DFT results

With HSE06 on r²SCAN geometries, we obtain for a Ga atom (bonded to 4 O; 2.29 Å from the defect) at interstitial H (charge +1; as a hydroxyl; nearest metals Ga at 2.3 Å, Ga at 2.4 Å, Ga at 2.5 Å, Ga at 2.8 Å and Ga at 3.4 Å) in a-InGaO (In:Ga = 1:5) (remark: such values missed their lab check; a learned potential made the glass; includes a lasting rearrangement of the glass) a gallium-71 quadrupolar coupling C_Q of 14.3 MHz.

With r²SCAN with semicore states, we obtain for a Ga atom (bonded to 4 O at 1.80 to 1.89 Å) (the lower in coupling of 2 such) in a-InGaZnO4 (defect-free, melt-quenched sample 7) (remark: such values missed their lab check; a learned potential made the glass) a gallium-71 quadrupolar coupling C_Q of -28.0 MHz.

Calculations on a Ga atom (neighbours O at 1.83, 1.88 and 1.89 Å; H at 1.55 Å; nearest metal In at 2.89 Å; 1.55 Å from the defect) at an O vacancy holding one H (charge -1; as H on metal; the missing O was bonded to 2 Ga and 1 Zn; nearest metals Ga at 1.6 Å, Zn at 2.0 Å, In at 3.0 Å, Zn at 3.2 Å and Zn at 3.4 Å) in amorphous 1:1:2 indium-gallium-zinc oxide with r2SCAN (remark: such values missed their lab check; a learned potential made the glass; it may ionize in a larger cell; metals trap two of the electrons, and in HSE06 such forms are almost never as stable as charge +1; includes a lasting rearrangement of the glass) yield a gallium-71 quadrupolar coupling C_Q of -23.1 MHz and an electric field gradient asymmetry parameter of 0.62.

With r2SCAN, we obtain for a Ga atom (neighbours O at 1.88, 1.95, 1.96 and 2.17 Å; H at 1.58 Å; nearest metal Ga at 3.06 Å; 1.58 Å from the defect) at an O vacancy holding one H (charge +1; as H on metal; the missing O was bonded to 1 In and 2 Ga; nearest metals Ga at 1.9 Å, In at 2.5 Å, Ga at 2.9 Å, Ga at 2.9 Å and Ga at 3.3 Å) in amorphous 1:4:1 indium-gallium-zinc oxide (remark: such values missed their lab check; a learned potential made the glass) a gallium-71 quadrupolar coupling C_Q of -20.4 MHz and an electric field gradient asymmetry parameter of 0.87.

Calculations on a Ga atom (bonded to 4 O; 3.92 Å from the defect) at interstitial H (charge +1; as a hydroxyl; nearest metals Ga at 2.3 Å, Ga at 2.4 Å, Ga at 2.5 Å, Ga at 2.7 Å and Ga at 3.1 Å) in a-Ga2O3 with LAK on r²SCAN geometries (remark: such values missed their lab check; a learned potential made the glass) yield a gallium-71 quadrupolar coupling C_Q of 20.0 MHz.

Calculations on a Ga atom (bonded to 4 O; 3.07 Å from the defect) at interstitial H (charge +1; as a hydroxyl; nearest metals Ga at 2.4 Å, In at 2.6 Å, In at 2.9 Å, Zn at 3.0 Å and Ga at 3.1 Å) in amorphous 2:3:1 indium-gallium-zinc oxide with LAK on r²SCAN geometries (remark: such values missed their lab check; a learned potential made the glass; includes a lasting rearrangement of the glass) yield a gallium-71 quadrupolar coupling C_Q of -15.7 MHz.

With LAK on r²SCAN geometries, we obtain for a Ga atom (bonded to 4 O; 3.63 Å from the defect) at interstitial H (charge +1; as a hydroxyl; nearest metals Zn at 2.4 Å, In at 2.6 Å, In at 2.7 Å, Zn at 2.8 Å and Ga at 2.9 Å) in amorphous 2:2:1 indium-gallium-zinc oxide (remark: such values missed their lab check; a learned potential made the glass) a gallium-71 quadrupolar coupling C_Q of -14.0 MHz.

With LAK on r²SCAN geometries, we obtain for a Ga atom (bonded to 4 O; 3.52 Å from the defect) at interstitial H (charge -1; as a hydroxyl; nearest metals Zn at 2.5 Å, In at 2.7 Å, Ga at 2.8 Å, In at 2.8 Å and In at 3.0 Å) in amorphous In-Ga-Zn oxide (In:Ga:Zn = 1:3:2) (remark: such values missed their lab check; a learned potential made the glass; metals trap two of the electrons, and in HSE06 such forms are almost never as stable as charge +1; includes a lasting rearrangement of the glass) a gallium-71 quadrupolar coupling C_Q of -11.1 MHz.

Calculations on a Ga atom (bonded to 4 O; 3.21 Å from the defect) at an O vacancy holding two H (charge 0; as two H on metals; the missing O was bonded to 1 In, 1 Ga and 2 Zn; nearest metals Ga at 1.9 Å, Zn at 2.1 Å, Zn at 2.1 Å, In at 2.4 Å and Zn at 3.3 Å) in amorphous 2:1:3 indium-gallium-zinc oxide with HSE06 on r²SCAN geometries (remark: such values missed their lab check; a learned potential made the glass) yield a gallium-71 quadrupolar coupling C_Q of 10.2 MHz.

Calculations on a Ga atom (bonded to 5 O at 1.86 to 2.06 Å) (the lower in coupling of 2 such) in amorphous In-Ga oxide (In:Ga = 1:2) (defect-free, quenched sample 1) with HSE06 on r²SCAN geometries (remark: such values missed their lab check; a learned potential made the glass) yield a gallium-71 quadrupolar coupling C_Q of -22.6 MHz.

Calculations on a Ga atom (bonded to 4 O and 1 H; to 5 O without the defect; 1.75 Å from the defect) at an O vacancy holding two H (charge 0; as two H on metals; the missing O was bonded to 2 In, 1 Ga and 1 Zn; nearest metals Ga at 2.2 Å, Zn at 2.2 Å, In at 2.2 Å, In at 2.3 Å and In at 3.6 Å) in amorphous 10:1:1 indium-gallium-zinc oxide with LAK on r²SCAN geometries (remark: such values missed their lab check; a learned potential made the glass) yield a gallium-71 quadrupolar coupling C_Q of 14.2 MHz.

With HSE06 on r²SCAN geometries, we obtain for a Ga atom (bonded to 5 O at 1.85 to 2.09 Å) in a-GaZnO (Ga:Zn = 5:1) (defect-free, melt-quenched sample 2) (remark: such values missed their lab check; a learned potential made the glass) a gallium-71 quadrupolar coupling C_Q of -24.4 MHz.